With HSE06 on r2SCAN geometries, we obtain for an O atom (bonded to 1 In, 1 Ga and 2 Zn; 3.84 Å from the defect) at an O vacancy holding two H (charge 0; as two H on metals; the missing O was bonded to 3 Ga; nearest metals Ga at 1.6 Å, Ga at 2.1 Å, Ga at 2.8 Å, Ga at 2.9 Å and Zn at 3.3 Å) in non-crystalline InGaZnO4 formed by cooling at 3 kelvin per picosecond (remark: such values missed their lab check; a learned potential made the glass; includes a lasting rearrangement of the glass) a ¹⁷O quadrupole coupling C_Q (eQV_zz/h) of -3.01 MHz.